First-principles data

compound, space group, case, theory, remark, result
Al4As3Bi, Amm2, on the lattice of Ga4As3Bi, PBEsol, -, mean distance to the nearest neighbour 2.492 Å; mean distance from the Al site to its 4 nearest neighbours 2.528 Å
MgLu3O, No. 221, -, PET-OMAD-S (machine-learned potential), without LO-TO splitting, highest zone-center phonon frequency 359 cm⁻¹
AgIn5S8, No. 111, -, PBEsol, without LO-TO splitting, highest zone-center phonon frequency 346 cm⁻¹
Ag5Sn, C2, -, r2SCAN+SOC, -, calculated band gap 0.0 eV